DFT results

a collision-limit estimate on r2SCAN-D4//PBE0-D3(BJ) run on the gas-phase reaction Hf(NMe2)2(OH)2 → Hf(NMe2)(OH)2 + NMe2 (remark: not checked against measurements) finished: log10 k_∞ (s⁻¹), upper bound, 200 °C = -19.6, log10 k_∞ (s⁻¹), upper bound, 300 °C = -13.0, log10 k_∞ (s⁻¹), upper bound, 400 °C = -8.3
rev-vdW-DF2//r2SCAN+rVV10 run on bare Pnma-NiSi(010) (b < a, c), reaction MoCl5 → MoCl4* + Cl* at a full inhibitor layer of aniline (bound by aniline → C6H6N* + H*; 2.7 per nm²), less one molecule per cell,, in-plane cell area 1.13 nm² (remark: not checked against measurements; other bonds change too; the slab has a lower form) finished: ΔE_rxn (separated reactants → adsorbed products) = -3.17 eV